| compound | case | theory | remark | quadrupole coupling C_Q of ¹⁷O [MHz] |
|---|---|---|---|---|
| melt-quenched amorphous InGaZnO4 (quench rate 270 K/ps) | O atom (bonded to 2 In and 2 Zn at 1.98 to 2.42 Å), pristine structure from quench run 4 | HSE06 on r2SCAN geometries | such values missed their lab check; a learned potential made the glass | 4.06 |